DFT results

Calculations on half-Heusler NbCoSb ((001) in-plane biaxial strain of +2.4%, no out-of-plane cell relaxation) with PBEsol yield a mean nearest-neighbour distance of 2.595 Å, a shortest Co–neighbor distance in the first coordination shell of 2.595 Å and a maximum distance from Co to its first-shell neighbors of 2.595 Å.